Computed values

| Crystal | System | Functional | Remark | Result |
|---|---|---|---|---|
| CH₂OH on the Al-terminated (100) surface of NiAl | - | rev-vdW-DF2 | - | shortest adsorbate-to-substrate C–Al bond distance 2.05 Å; shortest adsorbate-to-substrate O–Al bond distance 1.93 Å; adsorbate C–H bond length 1.10 Å; adsorbate C–O bond length 1.52 Å; adsorbate O–H bond length 0.98 Å |
| CH₃/Br-covered γ-TiAl(110) (Al-terminated, 7.3 Br/nm²) | 1.37 nm² cell | rev-vdW-DF2 | the surface itself rearranges; an adsorbed state may be short-lived; the layer has a lower arrangement that the search missed; may include a further rebuilding of the surface | shortest adsorbate-to-substrate C–Al bond distance 1.99 Å; adsorbate C–H bond length 1.10 Å |
| CH3CHCHC adsorbed on Al/Cu-terminated θ-CuAl2(101) | - | rev-vdW-DF2 | - | shortest adsorbate-to-substrate C–Al bond distance 2.00 Å; shortest adsorbate-to-substrate C–Cu bond distance 2.06 Å; longest carbon-carbon bond length in the adsorbate 1.53 Å; largest C-H bond length inside the adsorbate 1.11 Å |